| compound | space group | system | method | result |
|---|---|---|---|---|
| RuSeS | Pmn21 | 99Ru Mössbauer spectrum | r2SCAN | Ru IS vs. Ru metal -0.48 mm/s; signed quadrupole coupling constant (QCC) of Ru 0.36 mm/s; Ru-site V_zz 4.71 ×10²¹ V/m²; electric field gradient asymmetry η at the ruthenium nucleus 0.90 |
| Sr2Pd3Ga4Ge | P-4m2 | - | r2SCAN | average Bader volume of Sr 18.5 Å^3; average Bader volume of Pd 23.7 Å^3; average Bader volume of Ga 17.8 Å^3; average Bader volume of Ge 22.3 Å^3 |
| YRu4Sb12 | Im-3 | - | r2SCAN | average Bader volume of Y 18.6 Å^3; average Bader volume of Ru 19.4 Å^3; average Bader volume of Sb 25.7 Å^3 |
| ZrMnPt2 | I-4m2 | - | r2SCAN | theoretical band gap in the presence of spin-orbit coupling 0.00 eV |